First-principles data

r²SCAN on r²SCAN+rVV10 geometries run on α-cristobalite SiO2(101) slab with single (Q3) silanols at a coverage of 4.9 nm⁻², surface O atom (bonded to 2 Si, and to Y of the adsorbate; 1.7 Å below the adsorbate-free surface's top heavy atom) beside the adsorbed product of the step Y-O-H* + HfCl4 → Y-O-HfCl3* + HCl (earlier: YCp3 binds at O-H and loses Cp as CpH, then H2O replaces the grafted group's Cp with OH, releasing CpH (twice)), surface coverage 0.61 nm⁻² (remark: one OH had gained or lost an atom beforehand, which the equation doesn't show; the product may have lower forms) finished: ground-state Bader charge of O = -1.63 e, Bader atomic charge q(O) in the core-hole final state, hole charge counted = -0.92 e